Simulation summary

At the PBEsol ΔSCF on r2SCAN+rVV10 geometries level, a surface Ti atom (bonded to 5 N, and to N of the adsorbate; 0.1 Å below the adsorbate-free surface's top heavy atom) beside intact adsorbed HNEtMe on bare TiN(100) (coverage 0.86 per nm²) (remark: its lab check passed, but had no case like this; its calibration, in a metal, may not carry over) shows a Ti 2p3/2 core-level binding energy (CLBE, Fermi-level reference, aligned to one measured peak) of 454.88 eV.